Simulation summary

Calculations on As_{Si} (site 5 of 8) in orthorhombic GeSi8C in Imm2 (1 in 40) with PET-OMat-S (machine-learned potential) yield an energy of substitution of 0.17 eV.

With HSE06 hybrid DFT, we obtain for As_{Al} in 2H delafossite CuAlO2 (1 in 8) an energy of substitution of 7.73 eV.

Calculations on Re_{Mo} in monoclinic VMoSb4 in Cm (1 in 6) with r2SCAN meta-GGA yield an energy of substitution of 1.00 eV.

Calculations on Bi_{Sn} in triclinic Y2SnTe4 in P-1 (1 in 5) with r²SCAN+rVV10+SOC (remark: doubtful: it includes the strain energy of another functional's geometry) yield an energy of substitution of 0.63 eV.